First-principles data

Calculations on ScBi3Ru2O9 in C2/m with MACE-MPA-0 (machine-learned potential) (remark: without LO-TO splitting) yield a highest Γ-point phonon frequency of 621 cm⁻¹.
With GGA-PBEsol, we obtain for CsZnCoH6 in P312 (remark: without LO-TO splitting) a highest Γ-point phonon frequency of 1888 cm⁻¹.
With GGA-PBEsol, we obtain for orthorhombic Au₃Ge in Imm2 (remark: without LO-TO splitting) a highest Γ-point phonon frequency of 185 cm⁻¹.
Calculations on trigonal PtCo₂La₆ in P3̄1m with SevenNet-0 (machine-learned potential) (remark: doubtful: it relaxed to a cell whose proportions differ from the given one's by over 8%; without LO-TO splitting) yield a highest Γ-point phonon frequency of 119 cm⁻¹.
With PET-OMat-S (machine-learned potential), we obtain for cubic InCo₂Mn in Fm3̄m (remark: without LO-TO splitting) a highest Γ-point phonon frequency of 238 cm⁻¹.
With PET-OMAD-S (machine-learned potential), we obtain for tetragonal BiScTe in P4/nmm (remark: without LO-TO splitting) a highest Γ-point phonon frequency of 201 cm⁻¹.
Calculations on AgCu2AlTe4 in I-42m with GGA-PBEsol (remark: without LO-TO splitting) yield a highest Γ-point phonon frequency of 304 cm⁻¹.
Calculations on monoclinic Ti₂WTaC₄ in C2/m with PET-OMat-S (machine-learned potential) (remark: without LO-TO splitting) yield a highest Γ-point phonon frequency of 708 cm⁻¹.
Calculations on tetragonal In₃Fe in P4₂/mnm with GGA-PBEsol (remark: without LO-TO splitting) yield a highest Γ-point phonon frequency of 266 cm⁻¹.
With rigid-ion Morse (force field), we obtain for cubic Sn₂Sc₂O₇ in Fd3̄m (remark: without LO-TO splitting) a highest Γ-point phonon frequency of 905 cm⁻¹.
Calculations on C4H10O in P1 (at 6 GPa) with HSE06+D3(BJ) (remark: without LO-TO splitting) yield a highest Γ-point phonon frequency of 3355 cm⁻¹.
With SevenNet-0 (machine-learned potential), we obtain for trigonal Ru₃Mn₈Nb in P3m1 (remark: without LO-TO splitting) a highest Γ-point phonon frequency of 365 cm⁻¹.
With MACE-MPA-0 (machine-learned potential), we obtain for Ag2Cr2TiSe6 in P-31m (remark: without LO-TO splitting) a highest Γ-point phonon frequency of 236 cm⁻¹.
With GGA-PBEsol, we obtain for UB2C in R-3m (remark: without LO-TO splitting) a highest Γ-point phonon frequency of 1371 cm⁻¹.
With GGA-PBEsol, we obtain for orthorhombic Bi₂U in Pnma (remark: without LO-TO splitting) a highest Γ-point phonon frequency of 128 cm⁻¹.
With GGA-PBEsol, we obtain for rhombohedral Sn₄CuNi₂ in R3̄m (remark: without LO-TO splitting) a highest Γ-point phonon frequency of 231 cm⁻¹.